Simulation summary

the product complex of the gas-phase silylation Zr(N(CH3)2)4 + Si2H6 → Zr(N(CH3)2)3(SiH3) + SiH3N(CH3)2, singlet | ωB97X-D3(BJ) | Si–N distance (bond formed in the reaction): 1.77 angstrom | Mayer bond order of the Si–N bond formed in the reaction: 0.88
CaF2 (Fm-3m), vacancy of Ca, net spin 1 μB at charge +1 and 0 μB at charge 0 | r²SCAN | configuration coordinate displacement ΔQ for the +1/0 transition: 4.42 amu^½ Å | maximum atomic displacement between charge states +1 and 0: 0.65 angstrom
Rh(CH2CHCH2)3 adsorbed on the Rh(111) surface precovered with 10.2 × 10^14 O atoms/cm², surface cell area 1.57 nm² | r2SCAN+rVV10//rev-vdW-DF2 (remark: the same calculation in rev-vdW-DF2 missed its lab check on clean surfaces; an adsorbed state may be short-lived; it may split as it lands; the slab's lower magnetic state isn't used; it binds differently on the clean surface) | adsorption energy difference from the bare surface (positive if weaker): 0.37 eV
interstitial H in amorphous In2O3 (in cells of 150 atoms), 150-atom sample no. 1, Fermi level at the conduction band minimum, against ½H2 | r²SCAN (remark: a learned potential made the glass; not checked against measurements; the trap may ionise in a larger cell; includes a lasting rearrangement of the glass) | energy of formation at the most favourable site as a hydroxyl group with two neighbouring trapped electrons (charge -1): 0.31 eV
polar orthorhombic (Pca21) Hf0.75Zr0.25O2 with Sr on 3.12% of the cation sites and compensating vacancies on 1.56% of the O sites, stress-free, one quasi-random Hf23Zr8SrO63 cell, uniform polarization reversal through the tetragonal structure | GGA-PBEsol (remark: the same calculation in r2SCAN+rVV10 missed its lab check; real films switch at far lower fields) | Ec (intrinsic, max. path slope, forward): 13.1 MV/cm | intrinsic coercive field from the maximum slope of the switching path, backward: 9.8 MV/cm
baddeleyite (O2Zr), Cr at the Zr position, charge +1, spin 1/2, about C1 symmetry, nucleus: Zr with 7 O at 2.06 to 2.31 Å, 3.33 Å from the atom with the most spin | HSE (remark: hardly checked against measurements for such a metal; the isotropic part is numerically unsure by about 3 MHz; the isotropic part lacks core polarization) | ⁹¹Zr Fermi contact term A_iso: -9.34 MHz
WSe2 in the monolayer limit, one impact of a neutral 50 eV Ar atom, perpendicular impact, aimed 1.12 Å laterally from a surface Se at the very top and 1.16 Å from a W atom 1.7 Å beneath the top, 0 K slab, at the instant of greatest force on the projectile | RPBE on r2SCAN geometries (remark: not checked against measurements; one trajectory, not a mean) | relative potential energy (reference: substrate at rest, projectile far from the surface): 20.46 eV
amorphous InGaZnO4 generated with a cooling rate of 3 K/ps, In atom (neighbours O at 2.03, 2.11 and 2.18 Å; H at 1.77 Å; nearest metal In at 3.06 Å; 1.77 Å from the defect) at an O vacancy with one H 2.5 Å away (charge 0; as H on metal; the missing O was bonded to 3 In; the metals nearest to the vacant site are In at 2.1 Å, In at 2.1 Å, In at 2.2 Å, Zn at 2.9 Å and Ga at 3.5 Å) | HSE06 on r2SCAN geometries (remark: a learned potential made the glass; it may ionize in a larger cell; this form is never the stable one in HSE06) | local s spin magnetization inside the PAW sphere: 0.017 electrons | p-projected spin density integrated over the atomic PAW sphere: 0.028 electrons | d component of the site-projected spin magnetisation (PAW sphere): 0.011 electrons